Computed values

Formula & Symmetry & Method & Remark & Mixing energy relative to BaSrPCl and BaSrPI in the R3m structure [meV per atom] \\
\hline
Ba3 Cl1 I2 P3 Sr3 & Cm, no. 8 & HSE06 hybrid DFT & doubtful: it includes the strain energy of another functional's geometry & 13.04 \\